DFT results

* LaPtGe2 (Cmcm, no. 63): DFT-PBEsol density of states within about 0.4 eV of the Fermi level 0.377 states/eV per atom
* omega-phase Ti: DFT (LDA) density of states within about 0.4 eV of the Fermi level 1.238 states/eV per atom
* Nb3TaTiMo2 (R3m, no. 160), 1 + 1 superlattice: HISS density of states within about 0.4 eV of the Fermi level 0.756 states/eV per atom
* TiRhCu4 (F-43m, no. 216): WC (remark: doubtful: the average over energy may be far from the value at the Fermi level itself, and can even change the other way) density of states within about 0.4 eV of the Fermi level 0.632 states/eV per atom
* CoPdB2 (P2_1/c, no. 14), 2 + 2 superlattice: DFT-PBEsol density of states within about 0.4 eV of the Fermi level 0.468 states/eV per atom, shear modulus (Hill average) 86.37 GPa, Young's modulus (Hill average) 235.1 GPa, Poisson's ratio (Hill average) 0.361, longitudinal speed of sound in a polycrystal 6.745 km/s, transverse speed of sound in a polycrystal 3.144 km/s
* Ti4CN (I-4m2, no. 119), 1 + 1 superlattice: DFT-PBEsol density of states within about 0.4 eV of the Fermi level 0.608 states/eV per atom
* TiAg (Pmma, no. 51): DFT (r2SCAN) density of states within about 0.4 eV of the Fermi level 0.752 states/eV per atom, spin polarisation near the Fermi level 10.33 %, largest spin moment on one atom 1.137 μB
* CaMgCu2 (P4/mmm, no. 123): DFT-PBEsol density of states within about 0.4 eV of the Fermi level 0.435 states/eV per atom